ωB97X-V predicts that an intermediate in the gas-phase formation of W(CH<sub>3</sub>)<sub>4</sub>Br and Al(CH<sub>3</sub>)<sub>2</sub>Br from W(CH<sub>3</sub>)<sub>3</sub>Br<sub>2</sub> and Al(CH<sub>3</sub>)<sub>3</sub> via ligand exchange (doublet, old and new bonds both present) has a total Hirshfeld charge on the first reactant's atoms of -0.04 e and a net spin population on the first reactant's atoms of 0.96.

ωB97X-V gives the reactant complex of the gas-phase ligand exchange Ni(acac)2 + SiH2I2 → Ni(acac)I + SiH2IOC(CH3)(CHC(CH3)(O)) (triplet; acac: acetylacetonate) a total Hirshfeld charge on the first reactant's atoms of -0.04 e and a net spin population on the first reactant's atoms of 1.97.